Calculated properties

Q: What does HSE06 give for the (11-20) Al7Ag surface (space group R-3m) (5.7 Å thick film)?
A: The computed band gap is 0.00 eV.

Q: What does PBEsol give for the (100) Al2Cu4Ag surface (space group I4/mmm) (4.5 Å thick film)?
A: The computed band gap is 0.00 eV.

Q: What does r2SCAN give for a thin film exposing the (100) face of Co5Ta4 (≈12-Å-thick layer, film plane {110} in the underlying cubic frame)?
A: The computed band gap is 0.00 eV.

Task: estimate the HSE06 result for Sc4Si3GeO14 (space group R-3m).
Answer: computed band gap 5.46 eV